Formula	Space group	Theory	Remark	Result	measured
BaAlO2(O2)	P1	r2SCAN meta-GGA	the magnetic order is undecided	max. atomic moment 0.40 μB; μ_0M_s 0.06 T	-
LiNbFe2P2	Pmma, No. 51	DFT (PBEsol)	the magnetic order is undecided	max. atomic moment 0.28 μB; μ_0M_s 0.00 T; modulus of the electron spin polarization P(E_F) 0.00 %; energy of the lowest non-ferromagnetic order relative to the ferromagnetic state -1 meV per magnetic atom	-
TlFeO(CO3)	Pbcm, No. 57	r²SCAN+U	-	max. atomic moment 3.66 μB; μ_0M_s 0.00 T; energy of the lowest non-ferromagnetic order relative to the ferromagnetic state -228 meV per magnetic atom	-
Zn3NiS5	Cm, No. 8	r²SCAN+rVV10	-	max. atomic moment 1.26 μB; μ_0M_s 0.00 T; modulus of the electron spin polarization P(E_F) 0.00 %; energy of the lowest non-ferromagnetic order relative to the ferromagnetic state -126 meV per magnetic atom	-
BiCuNi2O6	Pnma, No. 62	r²SCAN+U+rVV10	-	max. atomic moment 1.76 μB; μ_0M_s 0.62 T	-
Ni2IrO4	Immm, No. 71	r²SCAN+U	-	max. atomic moment 1.67 μB; μ_0M_s 0.00 T; energy of the lowest non-ferromagnetic order relative to the ferromagnetic state -87 meV per magnetic atom	-
Mn2Si	F-43m, No. 216	r2SCAN meta-GGA	-	max. atomic moment 3.33 μB; μ_0M_s 0.04 T; modulus of the electron spin polarization P(E_F) 32 %; energy of the lowest non-ferromagnetic order relative to the ferromagnetic state -390 meV per magnetic atom	-
CoPdZrO6	P-1, No. 2	r²SCAN+U	-	max. atomic moment 0.89 μB; μ_0M_s 0.00 T; energy of the lowest non-ferromagnetic order relative to the ferromagnetic state -3 meV per magnetic atom	-
TiReO4	C2/m, No. 12	r2SCAN meta-GGA	-	max. atomic moment 0.78 μB; μ_0M_s 0.00 T; energy of the lowest non-ferromagnetic order relative to the ferromagnetic state -119 meV per magnetic atom	-
CoNb8Si2Te8	Pccm	r²SCAN+rVV10	-	max. atomic moment 1.81 μB; μ_0M_s 0.00 T; modulus of the electron spin polarization P(E_F) 0.00 %; energy of the lowest non-ferromagnetic order relative to the ferromagnetic state -15 meV per magnetic atom	-
CrGe2O6	I41md	r²SCAN+U	the magnetic order is undecided	max. atomic moment 1.86 μB; μ_0M_s 0.28 T; energy of the lowest non-ferromagnetic order relative to the ferromagnetic state 1.6 meV per magnetic atom	-
Tb3FeNi2C3	Cccm, No. 66	r2SCAN meta-GGA	4f moments left out	max. atomic moment 1.74 μB; μ_0M_s 0.00 T; modulus of the electron spin polarization P(E_F) 0.00 %; energy of the lowest non-ferromagnetic order relative to the ferromagnetic state -33.3 meV per magnetic atom	-
Co2Ni4B	P4/mbm, No. 127	r2SCAN meta-GGA	the magnetic order is undecided	max. atomic moment 2.06 μB; μ_0M_s 0.00 T; modulus of the electron spin polarization P(E_F) 0.00 %; energy of the lowest non-ferromagnetic order relative to the ferromagnetic state -3 meV per magnetic atom	-
Cu2VO5	P-3m1, No. 164	r2SCAN meta-GGA	the magnetic order is undecided	max. atomic moment 0.87 μB; μ_0M_s 0.13 T; modulus of the electron spin polarization P(E_F) 68 %; energy of the lowest non-ferromagnetic order relative to the ferromagnetic state -94 meV per magnetic atom	-
CrF3	R-3c, No. 167	r²SCAN+U	-	max. atomic moment 2.40 μB; μ_0M_s 0.00 T; energy of the lowest non-ferromagnetic order relative to the ferromagnetic state -7 meV per magnetic atom	ordered moment 3 μB (for Cr, 4.2 K)
Ni2CuC2	P-3m1	r2SCAN meta-GGA	the magnetic order is undecided	max. atomic moment 0.82 μB; μ_0M_s 0.31 T; modulus of the electron spin polarization P(E_F) 65 %; energy of the lowest non-ferromagnetic order relative to the ferromagnetic state 0.0 meV per magnetic atom	-